[Mn(C2H3O2)2(H2O)3] in aqueous solution, distorted octahedral, sextet, ligand bound by 3 carboxyl O; ligand, in any protonation state: acetate / ωB97M-V/SMD//B3LYP-D4 with no outer waters / IAO charge on Mn 1.43 e / mean intrinsic atomic orbital charge per acetate ligand -0.78 e / average IAO charge per water ligand 0.04 e / partial charge on the most positive H atom from intrinsic atomic orbital analysis 0.432 e / spin population ρ_s(Mn) 4.80